First-principles data

Calculations on the sulfur-sulfur pair (S_P–S_P) in zincblende gallium monophosphide in F-43m, #216 (charge +1, spin 1/2, about C2v symmetry, nucleus: P with 4 Ga at 2.35 to 2.36 Å, 9.7 Å from the atom with the most spin, mean of 4 alike) with PBEsol on HSE06 geometries (remark: this charge is never the stable one; the isotropic part lacks core polarization; in a test radical the isotropic part was over 25% off the all-electron value) yield an isotropic ³¹P hyperfine coupling a of 13.8 MHz and an axial ³¹P hyperfine coupling b (A∥ = a + 2b) of 0.27 MHz.